DFT results

magnesium aluminate spinel in Fd-3m, No. 227, point defect Pd_i | hybrid DFT (HSE06) (remark: the guest may have taken a host atom's site) | nearest-neighbour Pd–O distance, charge state +4 1.95 Å
HfZrO4 in Cmmm, Pd on Hf's site | DD-RSH-CAM | nearest-neighbour Pd–O distance, charge state -3 2.23 Å | Pd off-site displacement, q = -3 0.00 Å | nearest-neighbour Pd–O distance, charge state -4 2.01 Å | Pd off-site displacement, q = -4 1.22 Å